DFT results

TaRuGe (Pnma), element: Ge by PBEsol, harmonic -> PBEsol rms displacement of Ge along one axis at 298 K 0.075 angstrom
TiGe (Cmcm), element: Ge by PBEsol, harmonic -> PBEsol rms displacement of Ge along one axis at 298 K 0.070 angstrom
LaPd$_2$Ge$_2$ (I4/mmm), element: Ge by PBEsol, harmonic -> PBEsol rms displacement of Ge along one axis at 298 K 0.101 angstrom
ZrMoGe (Pnma), element: Ge by PBEsol, harmonic -> PBEsol rms displacement of Ge along one axis at 298 K 0.061 angstrom